{"compound": "intermediate of the gas-phase ligand exchange Sc(Me-amd)Cp2 + AlH3 → ScH(Me-amd)Cp + AlH2Cp", "system": "singlet, with both the old and the new bonds; Me-amd: N,N'-dimethylacetamidinate", "method": "ωB97X-D3(BJ)", "S − S(separated reactants) at 298 K and 1 bar [J/(mol K)]": -156.9, "Sc···Al separation in the additional bonding contact between the reactants [Å]": 3.23, "bond order (Mayer) of the additional Sc···Al bonding interaction between the reactants": 0.22, "Hirshfeld fragment charge (first reactant) [e]": 0.20}
{"compound": "post-reaction complex of the gas-phase protolysis WCl6 + (CH3)3CNH2 → W((CH3)3CNH)Cl5 + HCl", "system": "calculated as a singlet", "method": "ωB97X-D3(BJ)", "S − S(separated reactants) at 298 K and 1 bar [J/(mol K)]": -161.4, "Hirshfeld fragment charge (first reactant) [e]": -0.15}
{"compound": "gas-phase ligand-exchange intermediate (reactants MoBr4 + AlI3, products MoBr3I + AlBrI2)", "system": "multiplicity = 3, bonds present: both old and new", "method": "ωB97X-D3(BJ)", "S − S(separated reactants) at 298 K and 1 bar [J/(mol K)]": -168.2, "Hirshfeld fragment charge (first reactant) [e]": -0.02, "net spin population on the first reactant fragment": 1.97}
{"compound": "the product complex of the gas-phase abstraction Ir(MeCp)(chd) + F → Ir(cyclo[C(CH2)CHCHCHCH])(chd) + HF", "system": "doublet; chd: 1,3-cyclohexadiene", "method": "ωB97X-D3(BJ)", "S − S(separated reactants) at 298 K and 1 bar [J/(mol K)]": -110.4, "Hirshfeld fragment charge (first reactant) [e]": 0.24, "net spin population on the first reactant fragment": 1.00}
{"compound": "entrance-channel complex of the gas-phase Ga(NH2)F2 + NH3 → Ga(NH2)2F + HF protolysis", "system": "calculated as a singlet", "method": "ωB97X-D3(BJ)", "S − S(separated reactants) at 298 K and 1 bar [J/(mol K)]": -137.9, "Hirshfeld fragment charge (first reactant) [e]": -0.33}
{"compound": "the product complex of the gas-phase ligand exchange SiHCl3 + Ga(CH3)3 → SiHCl2CH3 + Ga(CH3)2Cl", "system": "singlet", "method": "ωB97X-D3(BJ)", "S − S(separated reactants) at 298 K and 1 bar [J/(mol K)]": -155.0, "Cl···Ga separation in the additional bonding contact between the reactants [Å]": 2.70, "bond order (Mayer) of the additional Cl···Ga bonding interaction between the reactants": 0.21, "Hirshfeld fragment charge (first reactant) [e]": -0.11}
{"compound": "entrance-channel complex of the gas-phase SiH2I2 + HN(CH3)2 → SiH2IN(CH3)2 + HI protolysis", "system": "calculated as a singlet", "method": "ωB97X-D3(BJ)", "S − S(separated reactants) at 298 K and 1 bar [J/(mol K)]": -161.9, "Hirshfeld fragment charge (first reactant) [e]": -0.27}
{"compound": "the reactant complex of the gas-phase protolysis Zr(NH2)Cl3 + NH3 → Zr(NH2)2Cl2 + HCl", "system": "singlet", "method": "ωB97X-D3(BJ)", "S − S(separated reactants) at 298 K and 1 bar [J/(mol K)]": -164.6, "Hirshfeld fragment charge (first reactant) [e]": -0.26}
{"compound": "reactant complex of the gas-phase oxidative addition Ru(Me-amd)2(CO) + SiH2Cl2 → RuH(Me-amd)2(SiHCl2)(CO)", "system": "singlet; Me-amd: N,N'-dimethylacetamidinate", "method": "ωB97X-D3(BJ)", "S − S(separated reactants) at 298 K and 1 bar [J/(mol K)]": -210.4, "Ru···Cl separation in the additional bonding contact between the reactants [Å]": 2.50, "bond order (Mayer) of the additional Ru···Cl bonding interaction between the reactants": 0.39, "N···Si separation in the additional bonding contact between the reactants [Å]": 2.01, "bond order (Mayer) of the additional N···Si bonding interaction between the reactants": 0.55, "Hirshfeld fragment charge (first reactant) [e]": 0.21}